Simulation summary

ordered LaIn$_{0.25}$Ga$_{0.75}$O$_3$ (P$\bar{1}$, No. 2) by r2SCAN meta-GGA => modulus of rigidity (Hill average) 78.48 GPa, aggregate Young's modulus Y (VRH) 204.1 GPa, VRH Poisson's ratio 0.300, longitudinal sound speed in the polycrystalline material 6.197 km s⁻¹, transverse acoustic velocity v$_T$ in polycrystalline form 3.310 km s⁻¹
ordered Mg$_{0.625}$Hg$_{0.375}$ (Cmmm, No. 65) by MACE-MPA-0 (machine-learned potential) => modulus of rigidity (Hill average) 13.97 GPa, aggregate Young's modulus Y (VRH) 37.58 GPa, VRH Poisson's ratio 0.345, longitudinal sound speed in the polycrystalline material 2.912 km s⁻¹, transverse acoustic velocity v$_T$ in polycrystalline form 1.415 km s⁻¹, Debye temperature from elastic constants 170.2 K
MgLaNi$_2$As$_2$ (P$\bar{3}$m1, No. 164) by PET-OMat-S (machine-learned potential) => modulus of rigidity (Hill average) 52.59 GPa, aggregate Young's modulus Y (VRH) 134.3 GPa, single-crystal elastic constant C11 201.3 GPa, single-crystal elastic constant C12 66.94 GPa, single-crystal elastic constant C13 63.07 GPa, single-crystal elastic constant C33 132.1 GPa
SrY$_2$S$_4$ (P2/m, No. 10) by DFT (PBEsol) => modulus of rigidity (Hill average) 32.43 GPa, aggregate Young's modulus Y (VRH) 80.30 GPa, VRH Poisson's ratio 0.238, longitudinal sound speed in the polycrystalline material 5.144 km s⁻¹, transverse acoustic velocity v$_T$ in polycrystalline form 3.016 km s⁻¹
V2NbCo3 (P4/mmm) by SevenNet-0 (machine-learned potential) (remark: doubtful: it relaxed to a cell whose proportions differ from the given one's by over 8%) => modulus of rigidity (Hill average) 25.84 GPa, aggregate Young's modulus Y (VRH) 73.70 GPa, single-crystal elastic constant C11 169.0 GPa, single-crystal elastic constant C12 158.5 GPa, single-crystal elastic constant C13 166.6 GPa, single-crystal elastic constant C33 206.0 GPa
In$_6$AsSb$_5$ (Pmm2, No. 25) by r2SCAN meta-GGA => modulus of rigidity (Hill average) 22.68 GPa, aggregate Young's modulus Y (VRH) 58.19 GPa, VRH Poisson's ratio 0.283, Vickers hardness (empirical model) 3.425 GPa, longitudinal sound speed in the polycrystalline material 3.667 km s⁻¹, transverse acoustic velocity v$_T$ in polycrystalline form 2.018 km s⁻¹
Hg$_3$Mg$_3$SSe$_5$ (P3m1, No. 156) by PET-MAD-S 1.6 (machine-learned potential) => modulus of rigidity (Hill average) 15.91 GPa, aggregate Young's modulus Y (VRH) 42.97 GPa, single-crystal elastic constant C11 70.03 GPa, single-crystal elastic constant C12 39.51 GPa, single-crystal elastic constant C13 33.66 GPa, single-crystal elastic constant C33 77.96 GPa
Zr5W4 (I4/mmm) by PET-OMAD-S (machine-learned potential) => modulus of rigidity (Hill average) 38.30 GPa, aggregate Young's modulus Y (VRH) 104.5 GPa, single-crystal elastic constant C11 188.7 GPa, single-crystal elastic constant C12 95.77 GPa, single-crystal elastic constant C13 96.92 GPa, single-crystal elastic constant C33 197.6 GPa